Calculated properties

formula	symmetry	case	method	remark	formation energy [eV]
GaAlN₂	P3m1	neutral Al on the Ga site, -2% biaxial (0001) strain, 36-atom supercell, elemental reference states	PBE+D3	doubtful: it includes the strain energy of another functional's geometry	-2.08
W₃S₄Se₂	P3m1	neutral Se on the S site (site 4 of 4), 36-atom simulation cell, with respect to the elemental phases	rev-vdW-DF2	-	0.72